Computed values

Within r²SCAN+U, monoclinic Mn2 O6 Zr1 (#12) is found to have an effective mass of holes in a direction inclined at 21° to [101] of 3.1 m_0, a hole effective mass along the b axis of 8.8 m_0 and an effective mass of holes in a direction inclined at 2° to [10−1] of 16 m_0.

monoclinic Cd1 F6 Na2 Sr1 (#14) was studied in r²SCAN, where its hole effective mass along the b axis equals 3.3 m_0, its a-axis hole effective mass equals 3.9 m_0 and its effective mass of holes along c* equals 29 m_0.

Within r²SCAN, monoclinic Bi2 Mo4 O16 Sr1 (#15) is found to have an a-axis hole effective mass of 1.2 m_0, a hole effective mass along the b axis of 3.2 m_0 and a hole mass parallel to the c-axis of 21 m_0.

Within r²SCAN, PbAl2(SeO3)4 (P1) is found to have a hole effective mass at 19° from the b axis of 1.8 m_0, a valence-band hole effective mass at an angle of 21° to a of 4.8 m_0 and an effective mass of holes in a direction inclined at 19° to [111] of 7.3 m_0.

monoclinic Fe1 O5 Pb1 Pu1 (#15) was studied in r²SCAN+U, where its m* of holes at 2° from the normal to (100) equals 4.7 m_0, its hole effective mass mh* at 2° from [001] equals 6.3 m_0 and its hole effective mass along the b axis equals 48 m_0.

Within r²SCAN+rVV10, monoclinic F8 O1 Sb2 (#12) is found to have a hole effective mass along the b axis of 1.8 m_0 and an a-axis hole effective mass of 4.0 m_0.

Within r²SCAN, hexagonal Ba1 O1 Se1 Zn1 (#186) is found to have a hole eff. mass (ab plane) of 0.89 m_0 and a hole mass parallel to the c-axis of 2.7 m_0.

K2Ir(NH3)Cl5 (Pnma) was studied in r²SCAN, where its hole effective mass along the b axis equals 2.2 m_0, its a-axis hole effective mass equals 5.1 m_0 and its hole mass parallel to the c-axis equals 5.5 m_0.

Within r²SCAN, monoclinic B10 Ca1 O19 Pr2 (#5) is found to have an effective mass of holes in a direction inclined at 24° to [101] of 10 m_0 and a hole effective mass along the b axis of 12 m_0.

Within r²SCAN+rVV10, trigonal Ce1 Cl6 Na1 Tl1 (#163) is found to have a hole eff. mass (ab plane) of 1.3 m_0 and a hole mass parallel to the c-axis of 0.89 m_0.

triclinic C₂₆H₃₂Cd₂N₆O₁₂ (#2) was studied in r²SCAN+rVV10, where its effective mass of holes in a direction inclined at 11° to [101] equals 15 m_0 and its m* of holes at 26° from the normal to (100) equals 29 m_0.

C4H10N2O2 (Pnma) was studied in r²SCAN+rVV10, where its hole effective mass along the b axis equals 2.1 m_0 and its hole mass parallel to the c-axis equals 4.2 m_0.